First-principles data

N adsorbed on clean RuAl(110), coverage 4.0 nm⁻², 1.00 nm² slab cell by r2SCAN+rVV10 (remark: from a provisional projection; r2SCAN+rVV10's magnetism here may be an artefact) => mean N-Ru ICOHP (added N bonded to 1 Al and 2 Ru) -5.90 eV, mean N-Ru bond order ICOBI (added N bonded to 1 Al and 2 Ru) 0.92, mean N-Al ICOHP (added N bonded to 1 Al and 2 Ru) -5.35 eV, mean N-Al bond order ICOBI (added N bonded to 1 Al and 2 Ru) 0.60